Calculated properties

Compound & System & Theory & Remark & Result \\
\hline
amorphous Ga-Zn oxide (Ga:Zn = 1:1) & Ga atom (bonded to 4 O; 2.98 Å from the defect) at an O vacancy (charge +2; the missing O was bonded to 2 Ga and 1 Zn; nearest metals Zn at 1.8 Å, Ga at 2.0 Å, Ga at 2.4 Å, Ga at 3.0 Å and Zn at 3.2 Å) & DFT (r2SCAN) & such values missed their lab check; a learned potential made the glass & ⁷¹Ga C_Q 16.8 MHz; asymmetry parameter of the nuclear quadrupole interaction 0.76 \\
amorphous 1:4:1 indium-gallium-zinc oxide & Ga atom (bonded to 4 O; 3.90 Å from the defect) at an O vacancy holding two H (charge +2; as one H on metal and a hydroxyl; the missing O was bonded to 3 Ga and 1 Zn; nearest metals Ga at 1.8 Å, Ga at 2.0 Å, Ga at 2.4 Å, Zn at 2.7 Å and Ga at 3.5 Å) & DFT (r2SCAN) & such values missed their lab check; a learned potential made the glass & ⁷¹Ga C_Q 7.6 MHz; asymmetry parameter of the nuclear quadrupole interaction 0.61 \\
amorphous Ga-Zn-O with Ga:Zn = 5:1 & Ga atom (bonded to 5 O; 3.78 Å from the defect) at an O vacancy with one H 2.2 Å away (charge -1; as H on metal; the missing O was bonded to 2 Ga and 1 Zn; the metals nearest to the vacant site are Ga at 1.6 Å, Ga at 1.7 Å, Zn at 2.4 Å, Ga at 3.0 Å and Ga at 3.1 Å) & DFT (r2SCAN) & such values missed their lab check; a learned potential made the glass; metals trap two of the electrons & ⁷¹Ga C_Q 16.6 MHz; asymmetry parameter of the nuclear quadrupole interaction 0.57 \\
amorphous In-Ga-O with In:Ga = 1:2 & Ga atom (bonded to 5 O at 1.88 to 2.02 Å) (the lower in coupling of 2 such), quenched, defect-free, sample ID 5 & r2SCAN with semicore states & such values missed their lab check; a learned potential made the glass & ⁷¹Ga C_Q -11.6 MHz \\
amorphous 1:2:1 indium-gallium-zinc oxide & Ga atom (bonded to 4 O; 3.48 Å from the defect) at interstitial H (charge -1; as H on metal; nearest metals Ga at 1.5 Å, Ga at 2.6 Å, Ga at 2.8 Å, Ga at 3.4 Å and Zn at 3.4 Å) & HSE06 on r2SCAN geometries & such values missed their lab check; a learned potential made the glass; usually not the lowest form at this charge; includes a lasting rearrangement of the glass & ⁷¹Ga C_Q 12.5 MHz \\
amorphous In-Ga oxide (In:Ga = 1:5) & Ga atom (bonded to 4 O; 3.61 Å from the defect) at an O vacancy holding two H (charge 0; as two H on metals; the missing O was bonded to 1 In and 2 Ga; nearest metals Ga at 2.0 Å, In at 2.0 Å, Ga at 2.4 Å, Ga at 3.0 Å and Ga at 3.2 Å) & DFT (r2SCAN) & such values missed their lab check; a learned potential made the glass; the sign means little, as η is near 1 & ⁷¹Ga C_Q 16.6 MHz; asymmetry parameter of the nuclear quadrupole interaction 0.94 \\
amorphous 1:3:2 indium-gallium-zinc oxide & Ga atom (bonded to 4 O; 3.27 Å from the defect) at an O vacancy (charge +2; the missing O was bonded to 1 In, 2 Ga and 1 Zn; nearest metals In at 2.0 Å, Ga at 2.3 Å, Zn at 2.4 Å, Ga at 2.4 Å and In at 2.7 Å) & LAK on r2SCAN geometries & such values missed their lab check; a learned potential made the glass; includes a lasting rearrangement of the glass & ⁷¹Ga C_Q -9.9 MHz \\
amorphous 3:2:1 indium-gallium-zinc oxide & Ga atom (bonded to 4 O; 2.45 Å from the defect) at an O vacancy (charge 0; the missing O was bonded to 1 In, 1 Ga and 1 Zn; nearest metals In at 1.8 Å, Ga at 2.5 Å, Zn at 2.6 Å, Zn at 2.7 Å and In at 3.3 Å) & LAK on r2SCAN geometries & such values missed their lab check; a learned potential made the glass; it may ionize in a larger cell & ⁷¹Ga C_Q 29.7 MHz \\
amorphous In-Ga-O with In:Ga = 1:1 & Ga atom (bonded to 4 O; 3.72 Å from the defect) at an O vacancy (charge 0; the missing O was bonded to 3 Ga; nearest metals Ga at 1.5 Å, Ga at 1.6 Å, Ga at 2.4 Å, In at 3.4 Å and Ga at 3.4 Å) & HSE06 on r2SCAN geometries & such values missed their lab check; a learned potential made the glass & ⁷¹Ga C_Q 17.2 MHz \\
amorphous Ga2O3 & Ga atom (bonded to 5 O; 3.67 Å from the defect) at an O vacancy (charge +2; the missing O was bonded to 3 Ga; nearest metals Ga at 1.4 Å, Ga at 2.0 Å, Ga at 2.3 Å, Ga at 2.7 Å and Ga at 3.3 Å) & DFT (r2SCAN) & such values missed their lab check; a learned potential made the glass & ⁷¹Ga C_Q 17.9 MHz; asymmetry parameter of the nuclear quadrupole interaction 0.49 \\
amorphous In-Ga-O with In:Ga = 2:1 & Ga atom (bonded to 5 O at 1.84 to 2.22 Å), quenched, defect-free, sample ID 6 & r2SCAN with semicore states & such values missed their lab check; a learned potential made the glass & ⁷¹Ga C_Q -26.6 MHz \\
a-InGaZnO$_{4}$ (low density, 5.53 g/cc) & Ga atom (bonded to 4 O; 3.13 Å from the defect) at an O vacancy holding two H (charge 0; as two H on metals; the missing O was bonded to 3 In and 1 Ga; nearest metals Ga at 1.9 Å, In at 2.3 Å, In at 2.4 Å, In at 2.8 Å and Zn at 3.3 Å) & LAK on r2SCAN geometries & such values missed their lab check; a learned potential made the glass; includes a lasting rearrangement of the glass & ⁷¹Ga C_Q -14.1 MHz \\